- VAl3 (vanadium trialuminide) (I4/mmm, no. 139), D022 structure, in shear on (001) along [010], other stresses relaxed: r²SCAN bond distance r_V–Al (bond with the largest elongation, shear strain 17.5%) 3.135 Å, bond distance r_V–Al (bond with the largest elongation, shear strain 21%) 3.224 Å
- Li/Ta co-substituted wurtzite GaN with cation-site fractions of 16.7% Li and 16.7% Ta, stress-free, one quasi-random Ga32Li8Ta8N48 cell, single domain: r²SCAN (remark: the same calculation in r2SCAN+rVV10 missed its lab check) d31 -2.5 pm/V, d15 -2.5 pm/V
- bare InP(110), etch step HF(g) → F (on 1 In) + H (on 1 P) (HF splitting its H-F bond, starting over In and P), 1.47 nm² cell: rev-vdW-DF2//r2SCAN+rVV10 (remark: not checked against measurements) energy of adsorption before reaction (negative = favourable) -0.58 eV, relative energy of the product (separated reactants = 0) -0.67 eV, ΔE_min of the same dissociation, separated reactants → lowest product found, any bonding -0.81 eV
- tetragonal strontium titanate, rhenium incorporated on the titanium sublattice, charge +1, spin 1, about C1 symmetry, nucleus: O with 1 Re at 1.94 Å, 1 Ti at 2.02 Å and 2 Sr at 2.69 to 2.79 Å, 1.94 Å from the atom with the most spin: r2SCAN on HSE06 geometries (remark: some of the distortion may be the host's own; in a test radical the isotropic part was over 25% off the all-electron value) ¹⁷O hyperfine coupling (Axx + Ayy + Azz)/3 -3.09 MHz, ¹⁷O anisotropic HFCC A_aniso (A∥ = A_iso + 2A_aniso) -4.88 MHz
- pristine GaN(10-10), surface Ga atom (bonded to 3 N, and to O of the adsorbate; level with the adsorbate-free surface's top heavy atom; one of 2 alike) beside reacted RuO4 (split into O3Ru (on Ga and N) and O (on Ga)), coverage 1.01 per nm²: r2SCAN ΔSCF on r2SCAN+rVV10 geometries (remark: its lab check passed, but had no case like this; its calibration, in a metal, may not carry over; other products may be lower) EB(Ga 2p3/2) (adsorbate-free surface E_vac = 0, calibrated to one experimental line) 1121.77 eV
- interstitial Nb inside the layer in free-standing monolayer 2H-WS2: r2SCAN+rVV10 + spin-orbit coupling (remark: the same atoms are lower as another defect; such values missed their lab check) (+/0) donor level above the valence band 0.03 eV, (+/0) donor level below the conduction band 1.68 eV, defect level ε(+1/0) with respect to the vacuum level -5.69 eV, (0/−) acceptor level above the valence band 1.01 eV, (0/−) acceptor level below the conduction band 0.70 eV, defect level ε(0/-1) with respect to the vacuum level -4.71 eV
- F_O defect in a-Ga-Zn-O (Ga/Zn = 5/1), at an O site originally bonded to Ga at 1.90 Å, Ga at 1.92 Å, Zn at 2.01 Å, Zn at 2.12 Å, Fermi level at the conduction band minimum, against ½F2 and ½O2: HSE06 (remark: a learned potential made the glass; not checked against measurements; one site in one model; includes a lasting rearrangement of the glass) formation energy at charge +1 -0.39 eV
- ordered Hf0.5Zr0.5O2 (Pc, no. 7), scandium–scandium complex (Sc_{Hf}–Sc_{Hf}), an ordered alloy, in its lowest form at each charge: DD-r2SCAN (remark: the pair may not be bound; not checked against measurements) V_rel (q = -2, EF = VBM) 2.4 Å^3, relaxation volume ΔV_rel of the -2 charge state, Fermi energy at the conduction band edge -1.9 Å^3, gradient of formation energy against tensile biaxial strain, (001) plane, charge -2, p-type limit (EF at VBM) -18 meV/%, strain derivative of the defect formation energy under uniaxial tension along [100], charge state -2, Fermi level at the VBM 42 meV/%
- amorphous multicomponent oxide with In, Ga and Zn cations in a mole ratio of 5:1:3, In atom (bonded to 5 O; 3.33 Å from the defect) at an O vacancy holding one H (charge +1; as H on metal; the missing O was bonded to 2 In and 2 Zn; nearest metals In at 1.9 Å, Zn at 2.0 Å, Zn at 2.4 Å, In at 2.6 Å and Ga at 3.5 Å): r²SCAN (remark: not checked against measurements; a learned potential made the glass; without the cell's charged background, about 0.2 eV higher per unit of positive charge; with the core hole its sign may differ) In 1s binding energy shift in the initial-state approximation, relative to the In mean in the pristine film 0.21 eV, initial-state In 1s core-level shift (CLS) from the same atom's binding energy in the pristine structure 0.14 eV
- VN (P-6m2), Nb migration by the vacancy mechanism, on V's site, paired with a vacancy of V: r²SCAN QB(Nb, TS) from Bader charge analysis 1.90 e, magnetic moment of Nb at the transition state 0.01 μ_B, transition-state relaxation volume 6.0 Å^3, minimum Nb-N distance at the transition state 2.09 Å, minimum Nb-V distance at the transition state 2.66 Å
- ordered AlSb0.125As0.875 (F-43m, no. 216), potassium incorporated on the aluminum sublattice, an ordered alloy, on the 16e site with 4 As neighbours at a mean 2.48 Å: DD-RSH-CAM (−/2−) double acceptor level above the valence band 1.26 eV, (−/2−) double acceptor level below the conduction band 0.52 eV
- transition state for gas-phase ligand exchange between WH(O)Cl3 and SiH4 to give WH2(O)Cl2 and SiH3Cl, singlet path: ωB97X-V d(W–Cl) of the breaking bond 2.57 Å, Mayer bond order (MBO) of the W–Cl bond being broken 0.53, d(Si–H) of the breaking bond 1.70 Å, Mayer bond order (MBO) of the Si–H bond being broken 0.40, W···H separation in the nascent bond 1.79 Å, Mayer bond order of the forming W-H bond 0.49
- gas-phase abstraction Si(CH3)3(N(CH3)2) + NH2 → Si(CH3)3(N(CH2)(CH3)) + NH3: ωB97X-D3(BJ) reaction entropy ΔSr (298 K, 1 bar) 8.0 J/(mol K), reaction zero-point energy change ΔE_ZPE 4.0 kJ mol⁻¹
- V_OH defect (one H inside an O vacancy) in a-Ga-Sn-Zn-O with Ga:Sn:Zn = 1:2:4, mean over sites, Fermi level at the conduction band minimum, against ½O2 and ½H2: HSE06 (remark: a learned potential made the glass; not checked against measurements; some of its traps are shallow in r2SCAN, and may ionise in a larger cell; at some sites another trap is over 1 eV lower) formation energy at charge -1 3.87 eV
- Be substituting for Ta in amorphous Ta4N5, mean over sites: r²SCAN (remark: not checked against measurements; a learned potential made the glass) substitution energy with bulk Be and bulk Ta as reference states 0.40 eV
- amorphous multicomponent oxide with In, Ga and Zn cations in a mole ratio of 1:1:4, O atom (bonded to 1 In, 1 Ga and 2 Zn; 3.91 Å from the defect) at an O vacancy holding one H (charge +1; as H on metal; the missing O was bonded to 2 In and 2 Zn; nearest metals In at 1.9 Å, Zn at 2.0 Å, Zn at 2.2 Å, In at 3.0 Å and Ga at 3.0 Å): LAK on r2SCAN geometries (remark: such values missed their lab check; a learned potential made the glass) ¹⁷O NMR quadrupolar coupling parameter C_Q 2.94 MHz
- the gas-phase reaction LaCp2(NHtBu) → LaCp2 + NHtBu: a collision-limit estimate on ωB97M(2)//PBE0-D3(BJ) (remark: not checked against measurements) log10 of the upper-bound first-order rate constant (s⁻¹) in the high-pressure limit at 200 °C -20.6, log10 of the upper-bound first-order rate constant (s⁻¹) in the high-pressure limit at 300 °C -13.4, log10 of the upper-bound first-order rate constant (s⁻¹) in the high-pressure limit at 400 °C -8.3
- abstraction Ga(CH3)3(g) + CF3(g) → Ga(CH2)(CH3)2(g) + CHF3(g): PW6B95-D3(BJ)//ωB97X-D3(BJ) (remark: the same calculation in ωB97M-V missed its lab check on activation energies) activation enthalpy at 298 K relative to the separated reactants on the doublet surface 27.0 kJ mol⁻¹
- Ti (P63/mmc), interstitial Cl, under 1 bar of Cl2, if no compound forms: r2SCAN+rVV10 on rescaled r2SCAN geometries (remark: not checked against measurements; beyond the dilute limit, so only a formal value) log₁₀ ceq (dissolved Cl atoms per host atom, T = 100 °C) 5.9, log₁₀ ceq (dissolved Cl atoms per host atom, T = 400 °C) 1.1, log₁₀ ceq (dissolved Cl atoms per host atom, T = 800 °C) -1.1
- inverse spinel zinc orthostannate (P4122, no. 91), boron incorporated on the oxygen sublattice, on the 8d site with 2 Zn + 2 Sn neighbours at a mean 2.11 Å: DD-RSH-CAM (remark: this charge state isn't settled) shortest B–O bond length, q = +5 1.37 Å, off-centre displacement of the B atom at charge +5 1.99 Å, shortest B–O bond length, q = +3 1.35 Å, off-centre displacement of the B atom at charge +3 2.61 Å, shortest B–O bond length, q = +1 1.37 Å, off-centre displacement of the B atom at charge +1 2.24 Å
- reaction Rh(EtCp)(cod)* → Rh(cyclo[CH2CH2CHCHCH2CHCHCH])(EtCp)* + H* on Rh(211) precovered with 7.3 CO per nm², 1.78 nm² cell, cod: 1,5-cyclooctadiene: harmonic transition-state theory on rev-vdW-DF2 (remark: this method missed its lab check on clean surfaces' barriers; the saddle has no imaginary mode on a rigid slab; may be too fast, as any rise to the separated fragments isn't counted) base-10 logarithm of the forward reaction rate constant in s⁻¹ at 200 °C 3.9, base-10 logarithm of the forward reaction rate constant in s⁻¹ at 300 °C 5.4, base-10 logarithm of the forward reaction rate constant in s⁻¹ at 400 °C 6.5, log₁₀ of the reaction probability per gas-surface collision at 300 °C, without blocking by the layer 0.0
- fluorine substituting for oxygen in amorphous indium gallium zinc oxide (In:Ga:Zn = 1:1:2), at an O site originally bonded to Ga at 1.79 Å, Ga at 1.85 Å, Zn at 1.94 Å, Fermi level at the conduction band minimum, against ½F2 and ½O2: DD-PBE0 (remark: a learned potential made the glass; not checked against measurements; one site in one model; it settled at another place or with other bonds) formation energy at charge +1 -0.14 eV
- near-interface O vacancy in HfO2/GaAs(110), 5.4 Å into the amorphous HfO2 from interface 1, the upper (110) face of GaAs against HfO2, at a site bonded to 3 Hf: HSE06 (remark: one site in one model; the glass itself may hold the carrier; not converged with the cell's size; a lower structure may be missing; this method missed its lab check; includes rebonding) 1D configuration coordinate offset ΔQ, charge states +2/0 24.9 amu^½ Å
- MgO (magnesium oxide), lead incorporated on the magnesium sublattice, charge +1, spin 1/2, about Oh symmetry, nucleus: Mg with 6 O at 2.03 to 2.11 Å, 4.27 Å from the atom with the most spin, mean of 6 alike: r2SCAN on HSE06 geometries CQ(²⁵Mg) -3.78 MHz, Voronoi spin population of the atom 0.007 electrons
- single gas-phase pair of neutral Lu and Hg atoms, lowest electronic state found, spin-unrestricted: scalar-relativistic LDA (remark: unlike r2SCAN's) number of unpaired electrons (nα − nβ) at r = 1 Å 1
- aqueous cleavage of the Ge-H bond of Ge(GeH3)3-H (a cluster model of germanium) by acid hydrolysis with H3O⁺, 3 further explicit waters, etchant at 1 mol/L, direct path with no adduct: ωB97M-V/C-PCM//B3LYP-D4 (remark: this method missed its lab check; the change with temperature is unreliable; ωB97M-V's barriers for Ge and SiGe are far above those from measured etch rates) log10(k_Eyring/s⁻¹) per bond at 80 °C with 1 mol/L etchant -11.7, log10(k_Eyring/s⁻¹) per bond at 160 °C with 1 mol/L etchant -8.8
- the reaction SiH3CH3* → CH3* + SiH3* on Ni/Si-terminated NiSi(111) precovered with 6.9 Cl per nm², 1.16 nm² cell: RPBE//rev-vdW-DF2 (remark: not checked against measurements; the layer rearranges into a higher form than its reference, and a lower one may exist) reaction energy E_rxn, non-interacting separate adsorbates 0.23 eV
- amorphous Y2O3, one triplet O2 molecule, at one cell's lowest site, centred 1.74 Å from the nearest atom of the undisturbed glass, closest contact O to O 2.43 Å: PBE0-D3(BJ) on r2SCAN+rVV10 geometries (remark: not checked against measurements; a learned potential made the glass; bonds of the glass change; the search can miss sites where the gas takes an electron or reacts; the gas is partly an ion, which semilocal DFT favours) insertion energy (from the gas phase, negative when bound) 0.80 eV
- bare anatase TiO2(001) surface, etch step HCl(g) → Cl (on 1 Ti) + H (on 1 O), with the surface's Ti-O parted (HCl splitting its H-Cl bond, starting over Ti and O), 1.28 nm² cell: RPBE//r2SCAN+rVV10 (remark: not checked against measurements; the surface is metastable, as it has a lower form) energy of reaction, separated reactants to product -1.65 eV
- a-In2O3, In atom (bonded to 6 O; 3.54 Å from the defect) at an O vacancy (charge 0; the missing O was bonded to 4 In; nearest metals In at 1.8 Å, In at 1.9 Å, In at 2.2 Å, In at 2.9 Å and In at 3.5 Å): HSE06 on r2SCAN geometries (remark: such values missed their lab check, which had only other elements; a learned potential made the glass; it may ionize in a larger cell) ¹¹⁵In NMR quadrupolar coupling parameter C_Q 294 MHz
- ZnInGaO4 (indium gallium zinc oxide) (R3m, no. 160), cerium incorporated on the gallium sublattice, ordered model, charge +1, no free-carrier scattering, averaged over directions: PBEsol (partly with r2SCAN force constants) + T-matrix and Boltzmann transport (remark: the same calculation in r2SCAN missed its lab check on dopants that give free carriers; the defect's scattering is probably a little low; the real, disordered material conducts heat much less well) phonon thermal conductivity at 300 K and a defect density of 1 × 10¹⁷ cm⁻³ 22.7 W/(m·K), kL (300 K, defect conc. 1e18 cm⁻³) 22.6 W/(m·K), κ_lat(300 K) at a defect concentration of 1×10¹⁹ cm⁻³ 21.9 W/(m·K), lattice thermal conductivity at 300 K for a defect concentration of 1 × 10²⁰ cm⁻³ 18.2 W/(m·K), lattice thermal conductivity at 300 K for a defect concentration of 1 × 10²¹ cm⁻³ 10.9 W/(m·K)
- non-crystalline In-Zn oxide of metal composition In:Zn = 1:3, Zn atom (bonded to 4 O; 2.81 Å from the defect) at an O vacancy (charge +2; the missing O was bonded to 1 In and 3 Zn; nearest metals Zn at 2.1 Å, Zn at 2.1 Å, In at 2.5 Å, Zn at 2.8 Å and In at 3.3 Å): HSE06 on r2SCAN geometries (remark: such values missed their lab check; a learned potential made the glass) ⁶⁷Zn NMR quadrupolar coupling parameter C_Q 33.5 MHz